DFT-PBE gives Na4Pd3AuPb4 in C222 (remark: doubtful: it includes the strain energy of another functional's geometry) an energy of mixing from NaAuPb and NaPdPb in the Fmmm structure of -3.693 meV/atom.